Computed values

compound, case, functional, remark, Frenkel–Kontorova width of a shear-type domain wall [nm]
bilayer of MoSiGeN4 (N-Si-N-Mo-N-Ge-N from the bottom) on MoSiGeN4 (N-Ge-N-Mo-N-Si-N from the bottom) sliding from AbBcBbA BcCaCcB to AbBcBbA CaAbAaC stacking, "stacking notation starts at the bottom, capitals mark anions", rev-vdW-DF2, the same calculation in r2SCAN+rVV10 missed its lab check, 6.69
antiparallel bilayer of Bi2Se3 sliding from AbCaB CbAcB to AbCaB AcBaC stacking, "stacking notation starts at the bottom, capitals mark anions", rev-vdW-DF2, the same calculation in r2SCAN+rVV10 missed its lab check; sensitive to the choice of valence shells, 3.31
a bilayer of GaSe-type GaInSe2 (Se-Ga-In-Se from the bottom) on GaSe-type GaInSe2 (Se-In-Ga-Se from the bottom) sliding from AbbA BccB to AbbA CaaC stacking, "sites lettered from the bottom, anions in capitals", optB86b-vdW, the same calculation in r2SCAN+rVV10 missed its lab check; sensitive to the choice of valence shells, 3.58